Calculated properties

chromium iron gallium nitride (Cr2FeGaN) in P4/mmm, tetragonal, neutral Fe-on-Ga antisite, 30-atom cell, chemical potentials of the pure elements / r2SCAN+rVV10 (remark: doubtful: the cells may differ in a second way, such as a distortion that only some of them made, so their differences needn't come from the stated change) / formation enthalpy 0.7 eV
tantalum diselenide in P-6m2, hexagonal, substitutional I on the Se site (site 1 of 4), site fraction 1/24 / rVV10 / substitution energy 0.0 eV
AlSBr in C2/m, Mg substituting for Al, 1 in 12 / HSE06+D3(BJ) (remark: doubtful: it includes the strain energy of another functional's geometry) / substitution energy 1.2 eV
Ti2Sc2Ge2N in I4/mmm, tetragonal / HSE06 / calculated energy band gap 0.0 eV